Task: estimate the hybrid DFT (HSE06) result for C on O's site next to Si on Zr's site in monoclinic ZrO2 [P21/c] (charge +1, spin 1/2, on the O site with 4 Zr at a mean 2.21 Å, about C1 symmetry, nucleus: Zr with 7 O at 2.02 to 2.41 Å, 3.39 Å from the atom with the most spin) (remark: this charge is never the stable one; the isotropic part lacks core polarization).
Answer: axial hyperfine parameter b of ⁹¹Zr (defined by A∥ = a + 2b) -1.68 MHz